* Sn2PbSi (P3m1), at 4.5 GPa: r²SCAN+SOC density of states within about 0.2 eV of the Fermi level 0.158 states/eV per atom
* LiScPtSn (F-43m), +3% biaxial strain in the (001) plane: HSE06 calculated band gap 0.92 eV
* Sr3SSe2 (P-3m1): PET-MAD-S 1.6 (machine-learned potential) elastic constant C44 38.34 GPa, Poisson's ratio (Hill average) 0.227, longitudinal speed of sound in a polycrystal 4.601 km/s, transverse speed of sound in a polycrystal 2.735 km/s, elastic Debye temperature 291.1 K
* Ba4PdP (P2/m): r²SCAN+SOC calculated band gap 0.00 eV
* MgPtPd2 (P4/mmm), +1% biaxial strain in the (001) plane: PBEsol calculated band gap 0.00 eV
* Ru3Pt (Pm-3m), on the lattice of Fe3Pt: PBEsol (remark: without LO-TO splitting) top optical phonon 262 cm⁻¹
* Ta2WCo (Fm-3m): HSE06 (remark: without LO-TO splitting) top optical phonon 212 cm⁻¹
* LaZnSi (P-6m2), +1% biaxial strain in the (0001) plane: LDA volume 21.7 Å³ per atom
* Ba2Rh2Zn (R-3m), -0.8% biaxial strain in the (0001) plane: PBEsol calculated band gap 0.00 eV
* LiCuAl2Te4 (I-4): optB88-vdW volume 29.1 Å³ per atom
* Ga2TaAsO8 (Cmmm), -2.4% biaxial strain in the (010) plane: r²SCAN energy relative to the unstrained cell 24.83 meV/atom, mean in-plane stress, positive in tension -17.05 GPa
* Sr4SnTe5 (I4/mmm): PBEsol mean electron mass 0.15 electron masses